Calculated properties

[r2SCAN+U shifted to the HSE06 gap] orthorhombic Ni₅GeO₄(BO₃)₂ [Pmc2₁]: theoretical optical absorption onset relative to Eg = 1.26 eV, lowest photon energy with direct absorption coefficient α_dir ≥ 10 μm⁻¹ = 4.06 eV, α at 589 nm (direct transitions only) = 0.30 per μm, η_max of an ideal 0.5 μm thick solar cell (direct transitions only) = 8.3 %
[r²SCAN] tetragonal CaY₂CBi [P4/mmm]: ΔHf = -0.67 eV/atom
[r2SCAN+U+rVV10] trigonal ZrVCl₆ [P3̄1c]: ΘCW = -1.6 K
[r2SCAN+rVV10] monoclinic KHfS₃ [C2/c]: K-site Vzz = -1.28 ×10²¹ V/m², K-site field-gradient asymmetry parameter = 0.76, K quadrupolar coupling constant CQ (absolute value) = 1.87 MHz, highest NQR transition frequency for K = 1.02 MHz